Formula & Symmetry & Method & Result \\
\hline
lanthanum iridium germanide (LaIrGe) & No. 198 & DFT-r2SCAN & per-atom electron population of the occupied La(5d) states 2.0; normalized first moment of the occupied La 5d projected density of states about E_F -2.33 eV; per-atom electron population of the occupied La(4f) states 0.2; normalized first moment of the occupied La 4f projected density of states about E_F -1.70 eV; per-atom electron population of the occupied Ir(5d) states 8.1; normalized first moment of the occupied Ir 5d projected density of states about E_F -2.68 eV \\
C12H6N2S3 & No. 2 & r2SCAN+rVV10 & per-atom electron population of the occupied S(3p) states 3.8; occupied S 3p band center relative to the valence band maximum -3.50 eV \\
lithium indium neptunium bromide (LiIn2NpBr6) & No. 14 & r2SCAN+U & per-atom electron population of the occupied Br(4p) states 5.4; occupied Br 4p band center relative to the valence band maximum -2.48 eV \\
K3YSb2O6 & No. 164 & DFT-r2SCAN & per-atom electron population of the occupied K(3p) states 6.0; occupied K 3p band center relative to the valence band maximum -12.40 eV; per-atom electron population of the occupied Y(4d) states 1.2; occupied Y 4d band center relative to the valence band maximum -2.63 eV; per-atom electron population of the occupied Sb(5s) states 1.3; occupied Sb 5s band center relative to the valence band maximum -6.32 eV \\
calcium magnesium platinum antimonide (Ca2MgPt4Sb3) & No. 115 & DFT-r2SCAN & per-atom electron population of the occupied Pt(5d) states 9.3; normalized first moment of the occupied Pt 5d projected density of states about E_F -3.60 eV; per-atom electron population of the occupied Sb(5s) states 1.7; normalized first moment of the occupied Sb 5s projected density of states about E_F -10.35 eV; per-atom electron population of the occupied Sb(5p) states 3.8; normalized first moment of the occupied Sb 5p projected density of states about E_F -4.09 eV \\
Tl2TcBr2F4 & C2/m & r2SCAN+rVV10 & per-atom electron population of the occupied Tl(6s) states 1.9; occupied Tl 6s band center relative to the valence band maximum -3.12 eV; per-atom electron population of the occupied Tl(6p) states 0.5; occupied Tl 6p band center relative to the valence band maximum -3.23 eV; per-atom electron population of the occupied Tc(4d) states 4.8; occupied Tc 4d band center relative to the valence band maximum -3.18 eV \\
zirconium nickel germanide (ZrNi15Ge4) & No. 123 & DFT-r2SCAN & per-atom electron population of the occupied Zr(4d) states 3.3; normalized first moment of the occupied Zr 4d projected density of states about E_F -3.24 eV; per-atom electron population of the occupied Ni(3d) states 8.9; normalized first moment of the occupied Ni 3d projected density of states about E_F -1.99 eV; per-atom electron population of the occupied Ge(4s) states 1.5; normalized first moment of the occupied Ge 4s projected density of states about E_F -9.82 eV \\
calcium yttrium sulfide (CaY4S6) & No. 63 & DFT-r2SCAN & per-atom electron population of the occupied Y(4d) states 2.0; per-atom electron population of the occupied S(3p) states 4.8; normalized first moment of the occupied S 3p projected density of states about E_F -4.58 eV \\
Ca-La-Zn compound Ca5LaZn6 & No. 65 & DFT-r2SCAN & per-atom electron population of the occupied La(5d) states 3.4; normalized first moment of the occupied La 5d projected density of states about E_F -1.54 eV; per-atom electron population of the occupied La(4f) states 0.2; normalized first moment of the occupied La 4f projected density of states about E_F -0.77 eV; per-atom electron population of the occupied Zn(3d) states 10; normalized first moment of the occupied Zn 3d projected density of states about E_F -7.17 eV \\
C12H6KN4O2S & No. 11 & r2SCAN+rVV10 & per-atom electron population of the occupied N(2p) states 3.5; occupied N 2p band center relative to the valence band maximum -4.39 eV; per-atom electron population of the occupied H(1s) states 0.6; occupied H 1s band center relative to the valence band maximum -6.93 eV; per-atom electron population of the occupied S(3p) states 1.4; occupied S 3p band center relative to the valence band maximum -8.26 eV \\
Ba2MgAsP & No. 36 & r2SCAN+rVV10 & per-atom electron population of the occupied P(3p) states 5.0; occupied P 3p band center relative to the valence band maximum -1.10 eV \\
barium calcium palladium antimonide (Ba2CaPd3Sb4) & No. 115 & r2SCAN+rVV10 & per-atom electron population of the occupied Ba(5p) states 6.0; normalized first moment of the occupied Ba 5p projected density of states about E_F -13.48 eV; per-atom electron population of the occupied Pd(4d) states 9.4; normalized first moment of the occupied Pd 4d projected density of states about E_F -2.91 eV; per-atom electron population of the occupied Sb(5s) states 1.7; normalized first moment of the occupied Sb 5s projected density of states about E_F -9.20 eV \\